Computed values

When AgIO3 [Pbca] is calculated with r2SCAN+rVV10, the electron mass parallel to the c-axis is 0.76 m_0, the m_e*[100] is 1.1 m_0 and the effective electron mass in the b direction is 1.9 m_0. When monoclinic TlSrF₅ [C2/c] is calculated with r²SCAN, the m_e* at 21° from [101] is 0.54 m_0, the m_e* at 7° from [10−1] is 0.62 m_0 and the effective electron mass in the b direction is 0.72 m_0. When tetragonal lithium yttrium borohydride [P-42m] is calculated with r2SCAN+rVV10, the effective mass of conduction electrons within the a–b plane is 3.2 m_0 and the electron mass parallel to the c-axis is 2.7 m_0. When orthorhombic Ba₄AsCl₅ [Immm] is calculated with r2SCAN+rVV10, the m_e*[100] is 0.33 m_0, the effective electron mass in the b direction is 0.39 m_0 and the electron mass parallel to the c-axis is 48 m_0. When rhombohedral KErIn₂Br₆ [R3] is calculated with r2SCAN+rVV10, the effective mass of conduction electrons within the a–b plane is 1.4 m_0 and the electron mass parallel to the c-axis is 0.88 m_0. We ran r²SCAN on orthorhombic Ag₂BiO₃ [Pnn2] and found that its effective electron mass in the b direction is 1.7 m_0, its m_e*[100] is 4.4 m_0 and its electron mass parallel to the c-axis is 5.0 m_0. When orthorhombic Sr₂YCu₂NiO₇ [Ima2] is calculated with r2SCAN+U, the effective electron mass in the b direction is 0.70 m_0, the electron mass parallel to the c-axis is 0.71 m_0 and the m_e*[100] is 11 m_0. We ran r²SCAN on triclinic NaCaP₃O₉ [P-1] and found that its electron effective mass m_e* at 5° from a is 0.49 m_0, its m_e* at 20° from [011] is 0.53 m_0 and its m_e* at 19° from [01−1] is 0.60 m_0. When monoclinic C₁₀H₂F₄ [P2₁/c] is calculated with r2SCAN+rVV10, the electron mass parallel to the c-axis is 1.5 m_0, the effective electron mass in the b direction is 34 m_0 and the m_e* (⊥ bc) is 41 m_0. When monoclinic K₂NaNpF₆ [P2₁/c] is calculated with r²SCAN, the electron m* at 13° relative to the c axis is 0.62 m_0, the effective electron mass in the b direction is 0.63 m_0 and the conduction-band effective mass 13° off the bc-plane normal is 0.64 m_0. When triclinic C₁₁H₂₀N₂O₄ [P-1] is calculated with r2SCAN+rVV10, the conduction-band effective mass 24° off the bc-plane normal is 0.90 m_0, the m_e* at 15° from [1−10] is 1.0 m_0 and the electron m* at 13° relative to the c axis is 3.1 m_0. When monoclinic CsTl₂U₃S₈ [Cm] is calculated with r2SCAN+rVV10, the m_e*[100] is 1.1 m_0 and the effective electron mass in the b direction is 4.0 m_0.